r²SCAN gives InAl2N2P (P3m1) a near-Fermi-level density of states (DOS, window half-width ≈ 0.2 eV) of 0.057 states/eV per atom.

GGA-PBE predicts that an AuCd-type MoIr(100) slab (13.4 Å slab) has a near-Fermi-level density of states (DOS, window half-width ≈ 0.2 eV) of 0.775 states/eV per atom.

GGA-PBE gives a (001) film of W2Mo (about 14 Å thick, with Ta for the outermost W) a near-Fermi-level density of states (DOS, window half-width ≈ 0.2 eV) of 0.907 states/eV per atom.

GGA-PBE gives a (010) slab of cobalt tetraboride (CoB4) (Pnnm, No. 58) (5.3 Å slab) a near-Fermi-level density of states (DOS, window half-width ≈ 0.2 eV) of 0.319 states/eV per atom.